Formula	System	Theory	Remark	Enthalpy of mixing from the two-dimensional end members W2SeTe3 and Mo2SeTe3 of the same structure type [meV per atom]
Mo3WSe2Te6	2D slab	PW91+SOC	doubtful: it includes the strain energy of another functional's geometry	0.452